DFT results

Within r2SCAN+rVV10, SiGe5N8 (space group I-4) (remark: doubtful: it includes the strain energy of another functional's geometry) is found to have an energy of mixing from Ge3N4 and Si3N4 in the I-43d structure of 4.604 meV/atom.
Within MACE-MPA-0 (machine-learned potential), SiGe2N4 (space group I-42d) is found to have an energy of mixing from Ge3N4 and Si3N4 in the I-43d structure of 4.952 meV/atom.